Simulation summary

We ran rev-vdW-DF2//r2SCAN+rVV10 on TaCl5 adsorbed on bare β-Ga2O3(010) (coverage 0.73 per nm², reacted: split into TaCl4 (on Ga and O) and Cl (on Ga), 1 Ta-Cl bond opened) (remark: not checked against measurements; the surface is metastable, as it has a lower form; other products may be lower) and found that its reactive adsorption energy relative to the gas-phase molecule (negative = exothermic) is -4.43 eV. We ran DD-PBE0 on a substitutional fluorine impurity (F_O) in amorphous In-Ga-Zn-O of composition In:Ga:Zn = 1:2:1 (at an O site originally bonded to Ga at 1.84 Å, Ga at 1.87 Å, Zn at 2.33 Å) (remark: a learned potential made the glass; not checked against measurements; one site in one model) and found that its reaction energy Er for occupying the vacant O site from ½F2 (charge state going from 0 to +1, electron chemical potential at the CBM, negative if downhill) is -4.14 eV and its reaction energy Er for occupying the vacant O site from ½F2 (charge state going from +2 to +1, electron chemical potential at the CBM, negative if downhill) is -5.16 eV. When the aqueous cleavage of the Si-C bond of Si(OH)3-CH2SiH3 (a cluster model of SiC or SiCO) by HF (4 further explicit waters, etchant at 1 mol/L, dissociative path) is calculated with PBE0-D3(BJ)/SMD//B3LYP-D4 (remark: this method missed its lab check), the ΔG‡(25 °C, largest rise from reactants or any earlier minimum) is 152.2 kJ/mol and the log10 of the pseudo-first-order Eyring rate constant per bond in s⁻¹ at 25 °C and 1 mol/L etchant is -13.9. We ran rev-vdW-DF2 on the surface step SiH2Cl2(ads) → SiH2Cl(ads) + Cl(ads) on CsCl-structured RuSi(110) with mixed Ru/Si termination (remark: this method missed its lab check; it probably has a faster way to split) and found that its Ea from the adsorbed reactant is 0.94 eV and its apparent activation barrier, referenced to the gas-phase reactant is -0.75 eV. We ran r2SCAN + one-dimensional multiphonon theory with HSE06 coupling on interstitial fluorine complexed with a germanium monovacancy in zinc-blende SiGe in F-43m, no. 216 (an ordered alloy, net spin 0 μB at charge +1 and 1 μB at charge 0) (remark: the same atoms are lower as another defect; one charge is never the lowest (negative U); one charge would lose its carrier to a band; such values missed their lab check badly, and real capture can be far faster) and found that its direct multiphonon-emission cross section for valence-band hole capture at 300 K, q = 0 is 1.8e-15 cm². When an unsupported 6-cation-layer HfO2 (110) slab cleaved from the tetragonal P42/nmc phase (indexed on a 3.6 × 3.6 × 5.2 Å cell, with 1 × (3 O replaced by 2 N) on each face per 26 Å² cell) is calculated with HSE06 on r2SCAN+rVV10 geometries (remark: not checked against measurements; it may have no barrier to the lower form; the bare film was held to its symmetry; only metastable), the ΔE_rxn for the bare film reacting with NH3 to release H2O, per 3 O exchanged for 2 N (negative = exothermic) is 4.272 eV and the change in ionization potential relative to the bare film (from the bulk VBM, averaged over both surfaces) is 0.20 eV. We ran RPBE//PBE0-D3(BJ) on the gas-phase reaction CH3CH(CH3)CH(CH3)CH3 → CH3CH(CH3)CHCH3 + CH3 (remark: not checked against measurements) and found that its heat of reaction, ΔH, at 298 K is 306.9 kJ/mol. We ran rev-vdW-DF2 on splitting of surface-bound RhO(acac) into RhO* and acac* at Rh(111) (acac: acetylacetonate) (remark: this method missed its lab check; DFT didn't follow the whole path) and found that its Ea from the adsorbed reactant is 1.36 eV. We ran HISS on a nitrogen monovacancy complexed with lithium at the gallium position in wurtzite GaN in P63mc, no. 186 (net spin 0 μB at charge +1 and 1 μB at charge 0) (remark: one charge is never the lowest (negative U); such values missed their lab check) and found that its vertical emission energy for radiative electron capture at charge state +1 is 1.11 eV, its vertical optical transition energy for electron ionization at q = 0 is 3.25 eV, its Eem^vert (h⁺ capture, initial q = 0) is 0.81 eV and its vertical photoionisation energy for hole release from charge state +1 is 2.95 eV. We ran optB88-vdW//r2SCAN+rVV10 on the reaction [C4H10O3P]* + Ru(dmbd)(CO)3 → [C4H10O3P]Ru(dmbd)(CO)2* + CO (Ru(dmbd)(CO)3 = tricarbonyl(2,3-dimethylbutadiene)ruthenium) at a full inhibitor layer of butylphosphonic acid (bound by BuPO3H2 + OH* → PC4H10O3* + H2O; 3.4 per nm²) on amorphous SiO2 surface bearing 4.1 OH groups per nm² (1.45 nm² cell) (remark: not checked against measurements; one patch of a glass that a learned potential made; the slab has a lower form) and found that its ΔEr for forming the adsorbed products from the non-interacting reactants is 0.32 eV and its ΔE_rxn (separated reactants → separated products) is 0.53 eV. When interstitial hydrogen complexed with an oxygen monovacancy in alpha-Al2O3 in R-3c, no. 167 (charge 0, spin 1/2, about C1 symmetry, nucleus: Al with 1 H at 1.65 Å and 5 O at 1.85 to 2.00 Å, 3.43 Å from the atom with the most spin) is calculated with DD-PBE0 on HSE06 geometries (remark: this charge is never the stable one; the isotropic part lacks core polarization), the ²⁷Al Fermi contact coupling A_iso is 241 MHz and the ²⁷Al anisotropic hyperfine constant b (A∥ = a + 2b) is 11.5 MHz. When gaseous Pt(CO)2 (name: dicarbonylplatinum) is calculated with binary-encounter-Bethe (BEB) theory on Hartree-Fock orbitals with an ωB97M-V threshold (remark: not checked against measurements; Hartree-Fock's electronic state may differ from DFT's), the total electron ionization cross section at 70 eV is 11.2 Å², the total electron ionization cross section at 100 eV is 11.3 Å², the total electron ionization cross section at 200 eV is 9.44 Å², the total electron ionization cross section at 500 eV is 5.83 Å² and the total electron ionization cross section at 1000 eV is 3.61 Å². We ran r2SCAN meta-GGA on an In atom (bonded to 6 O; 3.87 Å from the defect) at an O vacancy (charge +2; the missing O was bonded to 2 In and 1 Zn; nearest metals In at 2.0 Å, In at 2.1 Å, Zn at 2.8 Å, Zn at 3.3 Å and Zn at 3.5 Å) in amorphous indium-zinc oxide (1:1 In:Zn) (remark: such values missed their lab check, which had only other elements; a learned potential made the glass) and found that its ¹¹⁵In quadrupolar coupling constant C_Q is -151 MHz and its ηQ is 0.75. When the splitting of a free PHBr molecule into neutral PBr and H fragments is calculated with PBE0-D3(BJ)//ωB97X-D3(BJ) (remark: not checked against measurements), the bond dissociation energy at 0 K is 2.97 eV. When gaseous PdCp(OH)⁻ (doublet, anion of: (cyclopentadienyl)(hydroxo)palladium) is calculated with ωB97X-D3(BJ), the vibrational zero-point energy is 2.559 eV. We ran LAK on r2SCAN geometries on a Zn atom (bonded to 6 O; to 5 O without the defect; 2.98 Å from the defect) at interstitial H (charge -1; as H on metal; nearest metals Ga at 1.6 Å, Ga at 2.2 Å, In at 2.2 Å, Ga at 2.8 Å and Zn at 3.0 Å) in amorphous InGaZnO4 generated with a cooling rate of 270 K/ps (remark: such values missed their lab check; a learned potential made the glass; usually not the lowest form at this charge) and found that its ⁶⁷Zn NMR quadrupolar coupling parameter C_Q is 24.7 MHz. We ran HSE06 on r2SCAN geometries on an O atom (bonded to 4 In at 2.09 to 2.40 Å) (the higher in coupling of 2 such) in amorphous indium-zinc oxide (5:1 In:Zn) (defect-free, quenched sample 2) (remark: such values missed their lab check; a learned potential made the glass) and found that its nuclear quadrupole coupling constant C_Q of ¹⁷O is 4.95 MHz. We ran r2SCAN+rVV10 on single Rh atom on freestanding 1H-MoS2 monolayer with two adjacent S vacancies in the top S layer (where it lands from above) and found that its Bader partial charge of rhodium is -0.08 e, its Hirshfeld magnetic moment of Rh is 0.73 μ_B, its total magnetisation is 1 μ_B, its minimum Rh–Mo distance is 2.48 Å and its minimum Rh–S distance is 2.61 Å. We ran PBEsol + Landauer transport on the (413) twin interface in C11b MoSi2 (remark: the same calculation in r2SCAN missed its lab check on pure metals' clean boundaries; sensitive to the cell, as the crystal has few channels) and found that its AR is 29.9 fΩ m², its electron reflection coefficient R (mean) is 80.0 % and its Landauer G/A is 0.02673 ×10¹⁵ S/m². We ran CCSD(T)//ωB97X-D3(BJ) on the gas-phase dissociative ionization e⁻ + HO2 → O2⁺ + H + 2 e⁻ (parent molecule: hydroperoxyl radical) (remark: not checked against measurements) and found that its thermochemical threshold at 0 K is 14.08 eV. We ran RPBE//rev-vdW-DF2 on the reaction Al(N(CH3)2)(CH3)2* → Al(N(CH3)2)(CH3)* + CH3* on Mo(321) and found that its Ea from the adsorbed reactant is 0.04 eV and its apparent activation barrier, referenced to the gas-phase reactant is -1.46 eV. We ran HSE06 hybrid DFT on O_i near the a-Al2O3/a-InGaZnO4 interface (0.5 Å into the amorphous InGaZnO4 from interface 1, bonded to 1 O at charge +2, bonded to 2 Ga + 1 Zn at charge -2) (remark: one site in one model; includes a wider rearrangement of the stack; the defect moves or rebonds away from this site; not converged with the cell's size; this method missed its lab check) and found that its Hubbard U of the defect level, U_eff, with q = -1 as the middle charge state is -0.92 eV. We ran PBE0-D3(BJ) on gaseous Co(acac)(C4H6) (C4H6: butadiene, acac: acetylacetonato) (remark: a ground state's spin is unsure) and found that its E(singlet) − E(triplet) is 52.2 kJ/mol. When an S atom (bonded to 2 C, and to Si of the surface) of intact adsorbed thiophene on pristine (010) facet of Pnma NiSi (smallest lattice constant b) (coverage 0.89 per nm²) is calculated with PBEsol ΔSCF on r2SCAN+rVV10 geometries (remark: not checked against measurements; the thin slab distorts; the surface is metastable, as it has a lower form), the core-level S 2p3/2 binding-energy shift (relative to S bonded to 2 C in gaseous thiophene, after adding the adsorbate-free surface's work function) is -1.51 eV.